First-principles data

PBEsol, at 300 K with vibrations gives Li4Ni3Zn3 (R3m) a vibrationally corrected PBEsol equilibrium volume at room temperature of 12.21 Å3/atom.